BEEF-vdW run on InAlAsSb (P3m1), Pb_In (next to 1 As and 3 Sb), 1 in 8 finished: energy of substitution = 1.00 eV
PBEsol run on Sc3Ru2Co(110) slab (P4/mmm), 8.9 Å film finished: surface formation energy = 2.08 J/m²